DFT results

Ge2Bi3SbTe8, sheet by HSE06@PBE → calculated smallest direct gap 1.344 eV
Cd3SSeTe in Imm2, -1% (001) biaxial strain by DFT-PBE → calculated smallest direct gap 0.415 eV